Calculated properties

Compound, Space group, System, Theory, Result
C20H14N2, P-1, under an applied pressure of 3 GPa, HSE06+D3, calculated lowest direct band-gap energy E_dir 2.832 eV; directional harmonic mean hole mass ⟨1/mh*⟩⁻¹ 2.345 m_0
sulfur, P3221, "ε_[0001] = +0.5%, uniaxial", HSE06+D3, calculated lowest direct band-gap energy E_dir 3.594 eV; energy relative to the unstrained structure 0.260 meV per atom; uniaxial stress σ (positive in tension) 0.666 GPa
N2S7, P-1, -, PBE0, calculated lowest direct band-gap energy E_dir 3.771 eV
Pt1 S8 Ti3, R-3m, -, HSE12s, calculated lowest direct band-gap energy E_dir 0.864 eV